Relaxed structures from a DFT study of MgCp2 adsorbed on Si(111), with one CH3 on each top Si atom

They can include metastable forms and reference structures, such as a clean host or a free molecule. Learned potentials proposed many of the starting structures, and made any amorphous part.

A slab (C19H46MgSi54), relaxed in r2SCAN+rVV10 with the first 27 atoms held:
120
Lattice="11.531 0 0 -5.7655 9.9862 0 0 0 32" pbc="T T F"
H 1.919 1.111 5
H 5.762 1.111 5
H 9.606 1.111 5
H -0.003 4.44 5
H 3.841 4.44 5
H 7.684 4.44 5
H -1.925 7.769 5
H 1.919 7.769 5
H 5.762 7.769 5
Si 1.922 1.11 6.495
Si 5.766 1.11 6.495
Si 9.609 1.11 6.495
Si 0 4.438 6.495
Si 3.844 4.438 6.495
Si 7.687 4.438 6.495
Si -1.922 7.767 6.495
Si 1.922 7.767 6.495
Si 5.766 7.767 6.495
Si 0 0 7.28
Si 3.844 0 7.28
Si 7.687 0 7.28
Si -1.922 3.329 7.28
Si 1.922 3.329 7.28
Si 5.766 3.329 7.28
Si -3.844 6.657 7.28
Si 0 6.657 7.28
Si 3.844 6.657 7.28
Si 0 0.001 9.629
Si 3.845 0.001 9.628
Si 7.687 0.002 9.629
Si -1.921 3.33 9.629
Si 1.922 3.33 9.629
Si 5.766 3.33 9.628
Si -3.843 6.659 9.628
Si 0 6.66 9.629
Si 3.843 6.659 9.628
Si 0.001 2.22 10.414
Si 3.845 2.22 10.414
Si 7.688 2.22 10.414
Si -1.921 5.55 10.414
Si 1.922 5.549 10.414
Si 5.766 5.549 10.412
Si -3.841 8.879 10.412
Si 0.002 8.878 10.417
Si 3.844 8.878 10.412
Si 0.003 2.221 12.763
Si 3.846 2.219 12.764
Si 7.689 2.221 12.764
Si -1.92 5.55 12.763
Si 1.922 5.551 12.764
Si 5.764 5.552 12.76
Si -3.84 8.88 12.761
Si 0.002 8.878 12.769
Si 3.842 8.88 12.761
Si 7.686 4.442 13.549
Si 5.766 7.773 13.544
Si 1.924 1.111 13.556
Si 5.768 1.112 13.558
Si 9.613 1.112 13.553
Si 0.002 4.439 13.554
Si 3.844 4.439 13.551
Si -1.92 7.768 13.557
Si 1.925 7.768 13.56
C 5.786 7.771 15.448
C 1.927 1.111 15.463
C 5.771 1.121 15.466
C 9.605 1.101 15.457
C -0.004 4.433 15.46
C 3.848 4.438 15.455
C 7.693 4.442 15.454
C -1.914 7.767 15.464
C 1.929 7.765 15.466
H 8.591 0.952 15.832
H 6.174 2.061 15.849
H 4.482 3.639 15.842
H 8.317 3.632 15.836
H -1.019 4.308 15.839
H 4.224 5.384 15.846
H 8.088 5.381 15.846
H 6.435 6.974 15.815
H 6.163 8.716 15.841
H 2.528 0.287 15.852
H 6.381 0.306 15.861
H 10.226 0.294 15.85
H 0.915 1.005 15.857
H 4.759 1.004 15.859
H 2.342 2.043 15.852
H 9.979 2.041 15.867
H 0.601 3.615 15.854
H 2.841 4.291 15.852
H 6.687 4.307 15.857
H 0.393 5.368 15.859
H -1.309 6.945 15.851
H 2.531 6.943 15.857
H 4.787 7.611 15.858
H -2.925 7.657 15.86
H 0.916 7.653 15.858
H -1.501 8.7 15.853
H 2.34 8.696 15.858
H 5.658 5.99 17.675
H 7.967 2.175 17.793
H -2.089 4.421 18.017
H 4.276 3.816 18.449
C 8.284 2.642 18.714
C 5.498 5.668 18.692
C 9.062 3.823 18.832
C 4.772 4.521 19.102
Mg 6.981 4.241 19.771
C 5.967 6.331 19.855
H 6.541 7.245 19.875
C 8.005 2.169 20.021
C -2.27 4.079 20.212
H 7.442 1.28 20.267
C 4.791 4.475 20.519
H -1.707 4.901 20.629
C 8.607 3.058 20.947
C 5.529 5.593 20.984
H 4.315 3.727 21.136
H 8.581 2.963 22.023
H 5.712 5.846 22.018
